[DFT-PBE] BFN (Ba2FeNbO6) in No. 123, (001) in-plane biaxial strain of +3%, no out-of-plane cell relaxation (remark: not the ground state): D(E) averaged from about 0.2 eV below to about 0.2 eV above EF = 0.201 states/eV per atom, degree of spin polarisation around EF = -55.60 %, largest atomic spin magnetic moment = 3.740 Bohr magnetons, strain energy = 24.89 meV per atom, average in-plane stress (tensile positive) = 8.854 GPa
[MACE-MPA-0 (machine-learned potential)] MnCdSeTe in No. 119 (remark: not the ground state): lowest zone-center optical phonon frequency (negative if imaginary) = 29.61 1/cm
[vdW-DF] Mo3WS4Se4 in No. 156, +1.5% uniaxial deformation along [11-20]: calculated lowest direct band-gap energy E_dir = 0.989 eV
[PBE+D3(BJ)] ReMo3S4Se4 in No. 156, (0001) biaxial strain, ε = -1%: cell parameter a = 3.167 angstrom, c-axis lattice parameter = 24.84 angstrom, volumetric mass density = 7.065 g/cm³, mean nearest-neighbor separation = 2.435 angstrom, minimum distance from S to its nearest neighbors = 2.364 angstrom, distance from S to its farthest first-shell neighbor = 2.398 angstrom
[DFT-PBEsol] ScGaAl6N8 in C2/m: electron effective mass = 0.64 m_e
[DFT-PBE] CaZrO3 in Pm-3m, on the lattice of CaTiO3: calculated lowest direct band-gap energy E_dir = 3.489 eV
[PET-MAD-S 1.6 (machine-learned potential)] Sc3AlN4 in P-6m2: V/N = 12.5 Å³/atom
[DFT (LDA)] MoNbCN in No. 5, (001) in-plane biaxial strain of -3%, no out-of-plane cell relaxation: D(E) averaged from about 0.2 eV below to about 0.2 eV above EF = 0.168 states/eV per atom